Simulation summary

- MgYIn in P31m, Cd substituting for Mg, 1 in 9: hybrid DFT (HSE06) substitution energy -0.11 eV
- HgZn5S6 in P3m1, Bi substituting for S (site 5 of 6), 1 in 24: DFT (r2SCAN) lattice constant a 3.875 Å, lattice constant c 19.33 Å, mean distance from the doped site to its 4 nearest neighbours 2.609 Å, change in volume per atom 1.980 %